Computed values

compound; symmetry; functional; electron effective mass [m₀]
triclinic Ga2CrS4; P-1; r2SCAN+rVV10; 0.39
Cs2Ce2HfS6; C2/m; r2SCAN+rVV10; 1.10